DFT results

Q: What does DFT-PBEsol give for the point defect Sc(Mg)⁰ in Mg2ScZn9 in C2/m (36 atoms/cell)?
A: The average DOS within approximately ±0.4 eV of the Fermi level is 0.351 states/eV per atom.

Q: What does DFT-r2SCAN give for Al substituting for Ge in YGe in Pnma (1 in 16)?
A: The average DOS within approximately ±0.4 eV of the Fermi level is 0.458 states/eV per atom.

Task: estimate the DFT-r2SCAN result for the point defect Mo(Mg) (11-fold site) in Mg9Si5 in P6_3/m (site fraction 1/18).
Answer: average DOS within approximately ±0.4 eV of the Fermi level 0.250 states/eV per atom

Q: What does DFT-r2SCAN give for LaAg2Al2 in P4/nmm?
A: The average DOS within approximately ±0.4 eV of the Fermi level is 0.569 states/eV per atom.

Q: What does DFT (LDA) give for the point defect V(In)⁰ (site 3 of 5) in ordered BaIn3.5Al0.5 in P-4m2 (30 atoms/cell)?
A: The average DOS within approximately ±0.4 eV of the Fermi level is 0.367 states/eV per atom.

Q: What does DFT-PBEsol give for a neutral Ca vacancy in Ca2Cu3Ga in P63/mmc (36-atom cell)?
A: The average DOS within approximately ±0.4 eV of the Fermi level is 0.477 states/eV per atom.

Q: What does MS-PBEl give for the point defect Pd(Rh) in Mg3TiRh4 in P4/mmm (site fraction 1/16)?
A: The average DOS within approximately ±0.4 eV of the Fermi level is 0.364 states/eV per atom.

Q: What does DFT-PBEsol give for the point defect Fe(Ru) (next to 2 Al, 2 Rh, 4 Ru and 6 Ti) in Ti2Ru3RhAl2 in Pmm2 (site fraction 1/12)?
A: The average DOS within approximately ±0.4 eV of the Fermi level is 0.399 states/eV per atom.

Task: estimate the DFT-HSE06 result for dicalcium cuprate in Immm.
Answer: average DOS within approximately ±0.4 eV of the Fermi level 0.097 states/eV per atom

Q: What does rMS-RPBEl give for Pt substituting for Ta in TaS2 in R-3m (25% Pt)?
A: The average DOS within approximately ±0.4 eV of the Fermi level is 0.370 states/eV per atom.

Task: estimate the DFT-r2SCAN result for the point defect As(Sb) in Ni9Zn2Sb in P4/mmm (site fraction 1/4).
Answer: average DOS within approximately ±0.4 eV of the Fermi level 0.753 states/eV per atom, degree of spin polarisation around EF -46.69 %, total spin magnetic moment of the cell 11.95 μB and maximum local spin moment 0.541 μB

Q: What does DFT (LDA) give for Ni substituting for Ag in B11 TiAg in P4/nmm (25% Ni)?
A: The average DOS within approximately ±0.4 eV of the Fermi level is 0.606 states/eV per atom.

Task: estimate the DFT-HSE06 result for Ir3Si in I4/mcm.
Answer: average DOS within approximately ±0.4 eV of the Fermi level 0.388 states/eV per atom

Q: What does DFT-r2SCAN give for the point defect Ag(Zn) in CaRhZn in C2/m (site fraction 1/12)?
A: The average DOS within approximately ±0.4 eV of the Fermi level is 0.527 states/eV per atom.

Task: estimate the DFT-HSE06 result for Ni3CuO in Pm-3m.
Answer: average DOS within approximately ±0.4 eV of the Fermi level 0.454 states/eV per atom

Q: What does DFT-r2SCAN give for the point defect Hg(Zn) in MnZnGa2 in P4/mmm (site fraction 1/8)?
A: The average DOS within approximately ±0.4 eV of the Fermi level is 0.248 states/eV per atom, the total spin magnetic moment of the cell is 0.000 μB and the maximum local spin moment is 3.765 μB.

Task: estimate the DFT-PBEsol result for the point defect V(Fe)⁰ in YFeSi in P4/nmm (24 atoms/cell).
Answer: average DOS within approximately ±0.4 eV of the Fermi level 0.942 states/eV per atom

Q: What does rVV10 give for the point defect Fe(V) in vanadyl molybdate in P4/n (site fraction 1/4) (remark: doubtful: the moment doesn't fit the electron count, so bands are partly filled on this k-mesh)?
A: The average DOS within approximately ±0.4 eV of the Fermi level is 0.171 states/eV per atom, the degree of spin polarisation around EF is 35.90 %, the total spin magnetic moment of the cell is 6.772 μB and the maximum local spin moment is 3.510 μB.

Q: What does DFT-HSE06 give for Pd5Au2Cu in Pbam?
A: The average DOS within approximately ±0.4 eV of the Fermi level is 0.544 states/eV per atom.

Q: What does vdW-DF-cx give for Cd substituting for Pt in L10 NiPt in P4/mmm (25% Cd) (remark: doubtful)?
A: The average DOS within approximately ±0.4 eV of the Fermi level is 1.339 states/eV per atom, the degree of spin polarisation around EF is -20.70 %, the total spin magnetic moment of the cell is 1.782 μB and the maximum local spin moment is 0.348 μB.

Q: What does r2SCAN+SOC give for the point defect Y(La) in La2Rh2In in P4/mbm (site fraction 1/12)?
A: The average DOS within approximately ±0.4 eV of the Fermi level is 0.604 states/eV per atom.

Task: estimate the BEEF-vdW result for Ni substituting for Rh (site 2 of 2) in NbRh in Pmma (1 in 12) (remark: doubtful: the average over energy may be far from the value at the Fermi level itself, and can even change the other way).
Answer: average DOS within approximately ±0.4 eV of the Fermi level 0.911 states/eV per atom

Q: What does DFT-r2SCAN give for the point defect Cu(Mg) in MgZrPtPd in F-43m (site fraction 1/8)?
A: The average DOS within approximately ±0.4 eV of the Fermi level is 0.564 states/eV per atom.

Q: What does MS-B86bl give for the point defect Sn(In) in NiCu2In in P4/mmm (site fraction 1/8)?
A: The average DOS within approximately ±0.4 eV of the Fermi level is 0.449 states/eV per atom.

Task: estimate the HISS result for a neutral Sn-on-Ge antisite (site 2 of 2) in Sn5Ge2Si3 in Imm2 (30-atom cell).
Answer: average DOS within approximately ±0.4 eV of the Fermi level 0.033 states/eV per atom

Q: What does DFT-r2SCAN give for Pd2Bi in Cmc2_1?
A: The average DOS within approximately ±0.4 eV of the Fermi level is 0.349 states/eV per atom.

Task: estimate the DFT-HSE06 result for the point defect Au(Pd) (site 1 of 2) in D022 VPd3 (site fraction 1/24).
Answer: average DOS within approximately ±0.4 eV of the Fermi level 0.365 states/eV per atom, degree of spin polarisation around EF 18.53 % and maximum local spin moment 1.348 μB

Task: estimate the optB86b-vdW result for the point defect V(Ti)⁰ (site 1 of 2) in Ti5TaIr2 in P-4m2 (32 atoms/cell).
Answer: average DOS within approximately ±0.4 eV of the Fermi level 1.199 states/eV per atom

Task: estimate the SOGGA11 result for neutral antisite vanadium on the Ni sublattice (10-fold site) in VNi5In in P4/mmm (28 atoms/cell).
Answer: average DOS within approximately ±0.4 eV of the Fermi level 0.787 states/eV per atom, degree of spin polarisation around EF 0.76 %, total spin magnetic moment of the cell 1.475 μB and maximum local spin moment 0.725 μB

Task: estimate the DFT-r2SCAN result for ScCo4Al3 in P4/mmm.
Answer: average DOS within approximately ±0.4 eV of the Fermi level 0.404 states/eV per atom

Q: What does mTASK give for Au substituting for Ru in RuRh2Ga3 in P-3m1 (25% Au)?
A: The average DOS within approximately ±0.4 eV of the Fermi level is 0.285 states/eV per atom.

Task: estimate the DFT-PBEsol result for a neutral Ge interstitial in Sr2AgGe2 in C2/m (30-atom cell).
Answer: average DOS within approximately ±0.4 eV of the Fermi level 0.352 states/eV per atom